formula & space group & case & method & remark & result \\
\hline
amorphous In-Ga-O with In:Ga = 1:5 & - & O atom (neighbours Ga at 1.86 Å (which has 4 O), Ga at 1.92 Å (3 O), Ga at 1.98 Å (5 O); 2.4 Å from the defect) at an O vacancy (charge 0; the missing O was bonded to 1 In and 2 Ga; nearest metals In at 1.4 Å, Ga at 1.5 Å, Ga at 2.5 Å, In at 3.4 Å and Ga at 3.6 Å) & r²SCAN & such values missed their lab check; a learned potential made the glass & NQCC C_Q for ¹⁷O 5.87 MHz; EFG asymmetry parameter η 0.42 \\
MoSi2 & I4/mmm & Cr migration by the vacancy mechanism, on Mo's site, paired with a vacancy of Mo & RPBE on r2SCAN geometries & the same calculation in r2SCAN missed its lab check; may not be converged with the cell's size; an upper bound & activation energy of diffusion at a fixed vacancy concentration 5.82 eV \\
the aqueous cleavage of the Sn-N bond of SnF3-NHSn(OH)3 (a cluster model of the oxidised surface of a nitride of Sn) by HF & - & 3 further explicit waters, etchant at 1 mol/L, a path on which the metal first binds the new group & ωB97M-V/C-PCM//B3LYP-D4 & this method missed its lab check; the change with temperature is unreliable; rough, as its top isn't a saddle; the metal has fewer neighbors than in many solids, so may react far more easily than its film; the metal may hold too few waters; ωB97M-V's barriers on metals are below measured ones; forms with a further bridge, which can be much lower, were left out & base-10 logarithm of the per-bond Eyring rate in s⁻¹ at 80 °C and an etchant concentration of 1 mol L⁻¹ -0.1 \\
amorphous Ga-Zn-O with Ga:Zn = 2:1 & - & Ga atom (bonded to 4 O; 2.90 Å from the defect) at interstitial H (charge +1; as a hydroxyl; nearest metals Ga at 2.4 Å, Ga at 2.4 Å, Ga at 2.6 Å, Ga at 2.9 Å and Ga at 2.9 Å) & LAK on r2SCAN geometries & such values missed their lab check; a learned potential made the glass; includes a lasting rearrangement of the glass & NQCC C_Q for Ga-71 20.0 MHz \\
ALD surface step Si$_2$H$_6$* + F* → SiH$_3$SiH$_2$* + HF* on Mo(321) with 10.8 nm⁻² of preadsorbed F & - & lateral cell area: 1.11 nm² & RPBE//rev-vdW-DF2 & an adsorbed state may be short-lived; the barrier may be far too high, as the path may not begin at the reactant's lowest pose & reverse activation barrier from the separately adsorbed products 1.70 eV \\
an S vacancy with added Cl near the interface of amorphous HfO2 on monolayer WS2 & - & 1.5 Å into the monolayer WS2 from interface 1 & HISS & one site in one model; shallow levels aren't counted; includes a wider rearrangement of the stack; its depth differs with its charge & equilibrium charge state at E$_F$ = E$_{VBM}$ of monolayer WS$_2$ 1 e; stable defect charge at E$_C$ − E$_F$ = 0 in 1L WS$_2$ -2 e \\
amorphous In-Zn oxide (In:Zn = 5:1) & - & O atom (bonded to 3 In; 2.92 Å from the defect) at an O vacancy holding one H (charge +1; as H on metal; the missing O was bonded to 2 In and 2 Zn; nearest metals Zn at 1.9 Å, In at 2.2 Å, In at 2.3 Å, Zn at 2.7 Å and In at 3.8 Å) & LAK on r2SCAN geometries & such values missed their lab check; a learned potential made the glass & NQCC C_Q for ¹⁷O 4.02 MHz \\
clean (0001) face of α-phase Al$_2$O$_3$ & - & band of the symmetric Si-C stretch of CH3 bonded to Si (one mode per cell) at the reacting site after the step SiMe2(NMe2)2 → SiMe2(NMe2)* + NMe2*, A$_{cell}$ = 1.4 nm² & rev-vdW-DF2 & not checked against measurements; other bonds also changed, which the equation doesn't show; the product may have lower forms & IR intensity per cell from the dynamic dipole normal to the surface 4.1 km/mol \\
gas-phase reaction SiBr$_2$(OCH$_3$)$_2$ + CH$_3$OH → SiBr(OCH$_3$)$_3$ + HBr & - & - & ωB97M-V//ωB97X-D3(BJ) & - & Eckart transmission coefficient for the highest-energy transition state at 100 °C 1; Eckart transmission coefficient for the highest-energy transition state at 200 °C 1; Eckart transmission coefficient for the highest-energy transition state at 300 °C 1; Eckart transmission coefficient for the highest-energy transition state at 400 °C 1 \\
amorphous In-Zn-O with In:Zn = 1:1 & - & In atom (neighbours O at 2.04, 2.04, 2.10, 2.20 and 2.59 Å; nearest metal Zn at 3.00 Å; 2.74 Å from the defect) at an O vacancy (charge +2; the missing O was bonded to 4 In; nearest metals In at 2.6 Å, In at 2.7 Å, In at 2.7 Å, In at 2.8 Å and Zn at 3.4 Å) & LAK ΔSCF on r2SCAN geometries & not checked against measurements; a learned potential made the glass; includes a lasting rearrangement of the glass; without the cell's charged background, about 0.2 eV higher per unit of positive charge & core-electron binding energy shift ΔCEBE of In 3d from the In mean in the defect-free film 0.49 eV \\
conversion of adsorbed CHCHCCHCH and adsorbed oxygen into adsorbed CHCHCCHC and adsorbed OH on Ir(100) & - & - & RPBE//rev-vdW-DF2 & not checked against measurements & reaction energy E$_{rxn}$, non-interacting separate adsorbates 0.42 eV \\
H$_2$SO$_5$-induced Ge–Ge bond oxidation in a GeH(GeH$_3$)(OH)-GeH$_3$ cluster modeling elemental Ge under aqueous conditions & - & +3 explicit H2O, [preassociated etchant] = 1 M, stepwise oxidation & ωB97M-V/C-PCM//B3LYP-D4 & this method missed its lab check; the change with temperature is unreliable; B3LYP-D4 and ωB97M-V disagree, so the saddle may be misplaced; probably too high, as this functional overestimates saddles with a long O-O bond; ωB97M-V's barriers for Ge and SiGe are far above those from measured etch rates & log₁₀(k$_{TST}$/s⁻¹) per bond (80 °C, [preassociated etchant] = 1 M) -5.7; log₁₀(k$_{TST}$/s⁻¹) per bond (130 °C, [preassociated etchant] = 1 M) -4.5 \\
six-coordinated surface site of ScF$_3$(100) & - & ligand transfer F* + Si(CH3)4 → CH3* + SiF(CH3)3, which hands CH3 to a top Sc atom (originally bonded to 6 F), A = 1.62 nm² per surface cell & r2SCAN+rVV10 & this method missed its lab check on barriers & activation barrier relative to the adsorbed state 1.85 eV; ΔE$_{TS}$ (relative to the separated reactants) 0.99 eV; reverse barrier height referenced to an intermediate 0.86 eV; overall barrier height with desorption, max(E$_j$ − E$_i$) for state j after state i 2.04 eV \\
metathesis reaction SiH$_3$I + BH$_3$ → SiH$_4$ + BH$_2$I in the gas phase & - & - & ωB97X-D3(BJ) & - & length of the newly formed Si–H bond in the first product 1.48 Å; first-product Mayer bond order for the newly created Si–H bond 0.96; Hirshfeld partial charge on the Si atom of the first product 0.29 e; interatomic distance R(B-I) of the newly created bond in the second product 2.10 Å; Mayer bond order of the second product's new boron–iodine bond 1.36; Hirshfeld charge at the B center of the second product 0.12 e \\
PtAl2 & Fm-3m & Be on Al's site & optB86b-vdW on r2SCAN geometries & not checked against measurements & Be impurity formation energy, referenced to bulk Be and bulk Al 1.18 eV \\
amorphous In-Ga-Zn oxide (In:Ga:Zn = 2:3:1) & - & In atom (neighbours O at 2.09, 2.11, 2.13, 2.21 and 2.32 Å; nearest metal In at 2.99 Å; 1.93 Å from the defect) at an O vacancy with one H 3.3 Å away (charge 0; as H on metal; the missing O was bonded to 2 In, 1 Ga and 1 Zn; the metals nearest to the vacant site are In at 1.9 Å, In at 2.0 Å, In at 2.6 Å, In at 2.8 Å and Ga at 3.4 Å) & r²SCAN & not checked against measurements; a learned potential made the glass; this method's Ga and In couplings were 30 to 70% too small in two measured radicals; the isotropic part lacks core polarization; this form is never the stable one in HSE06 & A$_{iso}$(¹¹⁵In) 817 MHz; ¹¹⁵In A-tensor principal value (smallest by absolute value) 771 MHz; middle eigenvalue of the In-115 hyperfine matrix (ordered by magnitude) 773 MHz; ¹¹⁵In hyperfine coupling tensor principal component (largest in magnitude) 907 MHz \\
monoclinic hafnium(IV) oxide & P2$_1$/c & V$_{\mathrm{O}}$–Si$_{\mathrm{Hf}}$ complex, 3-fold Hf-coordinated O site, mean distance 2.08 Å, total magnetic moment 0 μB for q = 0 and 1 μB for q = -1 & HISS & one vibration describes it poorly; such values missed their lab check & Huang–Rhys factor S for relaxation in charge state 0 from the geometry of charge state -1 23; accepting-mode phonon energy ħΩ for charge state 0, along the 0/-1 configuration coordinate 50 meV; Huang–Rhys factor S for relaxation in charge state -1 from the geometry of charge state 0 57; accepting-mode phonon energy ħΩ for charge state -1, along the 0/-1 configuration coordinate 26 meV \\
substitutional nitrogen (N_O) near the interface in an amorphous HfO$_2$-on-InGa$_3$Zn$_2$O$_8$ stack, both layers amorphous & - & d = 1.1 Å from interface 1 into a-HfO$_2$, local coordination 3 × Hf & HSE06 & one site in one model; a metastable level; includes a wider rearrangement of the stack; not converged with the cell's size; this method missed its lab check & ε(+1/0) − E$_{VBM}$, a-InGa$_3$Zn$_2$O$_8$ 2.48 eV; trap level (+1/0) below E$_C$ of a-InGa$_3$Zn$_2$O$_8$ 0.38 eV; ε(+1/0) − E$_{VBM}$, a-HfO$_2$ 1.93 eV; trap level (+1/0) below E$_C$ of a-HfO$_2$ 3.62 eV \\
formation of SiHCl$_2$SiHCl$_2$ from SiHCl$_3$ and SiHCl via gas-phase insertion & - & - & ωB97X-D3(BJ) & - & S(TS) − S(separated reactants) at 298 K and 1 bar on the singlet spin surface -163.0 J/(mol K); zero-point vibrational energy contribution to the enthalpy of activation from separated reactants along the singlet path 4.9 kJ mol⁻¹ \\
anatase-type TiO$_2$ with Ti-site co-doping by 1 La and 1 Sb per 16 formula units & - & most stable arrangement identified, cell fully relaxed at 0 GPa & LDA & the same calculation in r2SCAN+rVV10 missed its lab check; the rutile cell is partly reconstructed; the rutile cell can't hold a distortion that may lower it; these methods wrongly put other TiO2 phases below rutile & total energy referenced to the rutile polymorph -7.2 meV per formula unit \\
substitutional nitrogen (N_O) near the interface in an amorphous Al$_2$O$_3$-on-InGaZn$_4$O$_7$ stack, both layers amorphous & - & 0.0 Å deep in the a-Al$_2$O$_3$ layer measured from interface 1, bonded to 2 Al and 2 Zn & HSE06 & one site in one model; not converged with the cell's size; this method missed its lab check & ε(+1/-1) − E$_{VBM}$, a-InGaZn$_4$O$_7$ 1.61 eV; trap level (+1/-1) below E$_C$ of a-InGaZn$_4$O$_7$ 0.86 eV; ε(+1/-1) − E$_{VBM}$, a-Al$_2$O$_3$ 1.46 eV; trap level (+1/-1) below E$_C$ of a-Al$_2$O$_3$ 3.98 eV \\
H-terminated Si(111) (one H per surface Si atom) & - & etch step (*Si)3Si• + C2F6(g) → (*Si)3SiF + CF3(CF2)(g) (the dangling bond taking F from C2F6), 1.15 nm² slab model & transition-state theory on rev-vdW-DF2//r2SCAN+rVV10 & r2SCAN+rVV10 missed its lab check on barriers; semilocal DFT tends to lower or remove radicals' barriers & common logarithm of the rate in s⁻¹ per empty site for crossing the barrier from the gas at 1 Torr and 25 °C -9.6; common logarithm of the rate in s⁻¹ per empty site for crossing the barrier from the gas at 1 Torr and 250 °C -4.5; common logarithm of the rate in s⁻¹ per empty site for crossing the barrier from the gas at 1 Torr and 600 °C -1.5; base-10 logarithm of the first-order rate constant in s⁻¹ for reaction of the adsorbed reactant at 25 °C -0.7; base-10 logarithm of the first-order rate constant in s⁻¹ for reaction of the adsorbed reactant at 250 °C 5.2 \\
hydroxylated (010) face of beta-Ga$_2$O$_3$ bearing 5.8 terminal and 5.8 bridging OH groups per square nanometer & - & N atom (in C8H24N4Ta; bonded to 2 C and Ta; one of 4 alike) of the adsorbed product of the step O-H* + Ta(NMe2)5 → O-Ta(NMe2)4* + HNMe2, 0.73 nm⁻² coverage & r2SCAN+rVV10 & the product may have lower forms & r(N-C) 1.44 Å; r(N-Ta) 2.04 Å; height relative to the topmost heavy atom of the surface before adsorption 1.4 Å \\
molybdenum monophosphide (MoP) & P$\bar{6}$m2 & free-standing 3.02 nm thick (0001) film, 19-atomic-layer slab, Mo termination on both surfaces, ordered N overlayer adsorbed on the upper one at a coverage of 5.5 atoms/nm², 300 K, current ∥ [11$\bar{2}$0], atomic-sphere projection & r²SCAN & - & fraction of the ballistic conductance carried by the adsorbed N atoms 0.5 %; layer-resolved ballistic conductance fraction (layer 1 from the top, Mo plane) 9.8 %; layer-resolved ballistic conductance fraction (layer 2 from the top, P plane) 0.5 %; layer-resolved ballistic conductance fraction (layer 3 from the top, Mo plane) 9.2 %; layer-resolved ballistic conductance fraction (layer 4 from the top, P plane) 0.4 %; layer-resolved ballistic conductance fraction (layer 5 from the top, Mo plane) 9.2 % \\
cleavage of the Ti–O bond by aqueous HF$_2$⁻ in the Ti(OH)$_3$-OTi(OH)$_3$ cluster model of TiO$_2$ & - & microsolvated by 2 extra waters, 1 mol/L etchant, metal binds the entering ligand first & r2SCAN-D4/SMD//B3LYP-D4 & this method missed its lab check; the metal has fewer neighbors than in many solids, so may react far more easily than its film; the metal may hold too few waters; ωB97M-V's barriers on metals are below measured ones; forms with a further bridge, which can be much lower, were left out & overall free-energy barrier ΔG‡ (25 °C, largest climb from the reactants or any earlier minimum) 40.2 kJ mol⁻¹; base-10 logarithm of the per-bond Eyring rate in s⁻¹ at 25 °C and an etchant concentration of 1 mol L⁻¹ 5.7 \\
YAG (yttrium aluminium garnet) & Ia$\bar{3}$d & Ba$_{\mathrm{Al}}$ center, Wyckoff position 24d, 4 O neighbors, mean distance 1.77 Å, chemical potentials referenced to the elemental phases (Δμ$_i$ = 0) & rev-vdW-DF2 with HSE06 band edges & a lower state may be missing; not converged with the cell's size; not checked against measurements & E$_{form}$ (E$_F$ at midgap) 6.21 eV; lowest-formation-energy charge state at midgap -1 e \\
amorphous In-Ga-Zn oxide (In:Ga:Zn = 4:1:1) & - & O atom (bonded to 2 Ga and 1 Zn at 1.85 to 1.98 Å), defect-free, quenched sample 5 & HSE06 on r2SCAN geometries & such values missed their lab check; a learned potential made the glass & NQCC C_Q for ¹⁷O 5.99 MHz \\
wurtzite GaN with Li on 16.7% of the cation sites and Ta on 16.7% of the cation sites & - & stress-free, one quasi-random Ga32Li8Ta8N48 cell, uniform polarization reversal through the layered hexagonal structure & r²SCAN & the same calculation in r2SCAN+rVV10 missed its lab check; real films switch at far lower fields & theoretical intrinsic coercivity from the steepest slope of the polarization-reversal path, forward 17.0 MV/cm; intrinsic E$_c$ from the steepest slope of the path (backward) 19.5 MV/cm \\
carbon (C) & Fd$\bar{3}$m & Y$_{\mathrm{C}}$ center, net charge +1 per defect, number density 1 x 10^20/cm^3, scattering by free charge carriers excluded & r2SCAN + T-matrix and Boltzmann transport & this method missed its lab check on dopants that give free carriers; rough, as its electronic state depends on the k-points; rough, as a distortion around the defect is nearly unstable; its structure depends on the supercell's size & mean rate of pure mass-difference scattering of phonons by defects at 4 THz 2.7 ns⁻¹; mean rate of pure mass-difference scattering of phonons by defects at 6 THz 29 ns⁻¹; mean rate of pure mass-difference scattering of phonons by defects at 8 THz 410 ns⁻¹; mean rate of pure mass-difference scattering of phonons by defects at 12 THz 160 ns⁻¹; mean rate of pure mass-difference scattering of phonons by defects at 16 THz 67 ns⁻¹; mean rate of pure mass-difference scattering of phonons by defects at 24 THz 76 ns⁻¹ \\
aqueous cleavage of the Si-Si bond of SiH(OH)-SiH2 in the ring SiH(OH)(SiH2)5 (a cluster model of amorphous silicon) by HF & - & 3 additional explicit H₂O, etchant at 1 mol L⁻¹, associative reaction path & ωB97M-V/SMD//B3LYP-D4 & this method missed its lab check & gas-phase electronic term ΔE‡_gas of the Gibbs energy of activation at 25 °C 79.0 kJ mol⁻¹; continuum solvation contribution to ΔG‡ at 25 °C -56.0 kJ mol⁻¹; zero-point correction to the Gibbs free energy barrier at 25 °C 4.9 kJ mol⁻¹; thermal enthalpy correction to ΔG‡ (excluding ZPE) at 25 °C 1.3 kJ mol⁻¹; activation entropy term −TΔS‡ at 25 °C 47.5 kJ mol⁻¹ \\
NO adsorbed on a free monolayer of WS2 & - & coverage 0.72 per nm², intact & HSE06-D3//r2SCAN+rVV10 & not checked against measurements & E$_{ads}$ (negative for stable adsorption) -0.15 eV \\
pristine β-Si$_3$N$_4$(0001) & - & band of the symmetric C-H stretch of CH3 bonded to Si (one mode per cell) at the reacting site after the step SiMe3(NMe2) → SiMe3* + NMe2*, A$_{cell}$ = 1.5 nm² & r2SCAN+rVV10 & such values missed their lab check in r2SCAN+rVV10; the product may have lower forms & harmonic frequency ω 3018 cm-1; anharmonicity-corrected wavenumber (Morse model) 2893 cm-1; harmonic wavenumber after deuteration (H → D) 2173 cm-1 \\